Computed values

Compound  Space group  System  Functional  Remark  Result
TaMo3Se6Te2  P3m1  Sc substituting for Mo (site 2 of 3), 1 in 9  r²SCAN+rVV10  -  density of states N(E) averaged over approximately EF ± 0.4 eV 0.317 states/eV per atom; spin polarization around the Fermi energy -0.70 %; highest spin magnetic moment among all atomic sites 0.355 Bohr magnetons
Sn5La2  P2/m, monoclinic  Vac(Sn) (q = 0) (site 2 of 6), 28-atom supercell  DFT-PBEsol  -  density of states N(E) averaged over approximately EF ± 0.4 eV 0.538 states/eV per atom
Ga3Mg  I4/mmm, tetragonal  Vac(Mg) (q = 0), 36-atom supercell  r²SCAN+SOC  -  density of states N(E) averaged over approximately EF ± 0.4 eV 0.362 states/eV per atom
CsCl-type RuSi  Pm-3m, cubic  vanadium substituting for ruthenium, 1 out of 16  hybrid DFT (HSE06)  -  density of states N(E) averaged over approximately EF ± 0.4 eV 0.245 states/eV per atom
Ru5Cr  Cm, monoclinic  Vac(Ru) (q = 0) (site 2 of 5), 36-atom supercell  r²SCAN+rVV10  -  density of states N(E) averaged over approximately EF ± 0.4 eV 0.906 states/eV per atom
ReMo4S9Te  Cm, monoclinic  -  DFT (LDA)  -  density of states N(E) averaged over approximately EF ± 0.4 eV 0.436 states/eV per atom; highest spin magnetic moment among all atomic sites 0.001 Bohr magnetons
δ-AuSn  P63/mmc  Cr substituting for Au, 1 in 16  optB88-vdW  doubtful  density of states N(E) averaged over approximately EF ± 0.4 eV 0.366 states/eV per atom; net spin magnetic moment per cell 4.352 Bohr magnetons
Nb2HfSnS8  P2/m, monoclinic  Vac(S) (q = 0) (next to 1 Nb and 2 Sn), 24-atom supercell  MS-B86bl  -  density of states N(E) averaged over approximately EF ± 0.4 eV 0.372 states/eV per atom